DFT results

When Ni₃(O₂)₄ [R3̄, No. 148] is calculated with r2SCAN+U (remark: metallic, and in good metals electrons carry most of the heat), the bulk over shear modulus is 1.65, the longitudinal sound speed is 6.76 km/s, the transverse sound speed is 3.92 km/s, the mean sound speed is 4.35 km/s, the Debye temperature is 614 K and the minimum lattice thermal conductivity is 1.8 W/(m K).
We ran r2SCAN on AgAl [P2₁/m, No. 11] and found that its interband ε2 (3 eV) is 16 and its interband ε2 (5 eV) is 2.8.
We ran r2SCAN on Ag₂Al₂GeO₆ [C2/m, No. 12] and found that its bulk modulus is 137 GPa.
We ran r2SCAN on Ca₃Pt₈Ag [R3m, No. 160] and found that its electrons per atom (filled shells, Pt 5d) is 9.1, its band centre from the Fermi level (filled shells, Pt 5d) is -3.30 eV, its electrons per atom (filled shells, Ag 4d) is 9.9 and its band centre from the Fermi level (filled shells, Ag 4d) is -4.35 eV.